DFT results

* alpha-Ge, substitutional N atom (N_{Ge}), using measured cell parameters, net charge +1: r²SCAN (remark: such values missed their lab check; one k-point can split like atoms by about 0.3 eV) initial-state Ge 2p core-level shift (CLS) in binding energy vs. pristine bulk, mean over 4 atoms 2.1 Å from the defect centre 1.04 eV, initial-state Ge 2p core-level shift (CLS) in binding energy vs. pristine bulk, mean over 11 atoms 3.9 Å from the defect centre 0.26 eV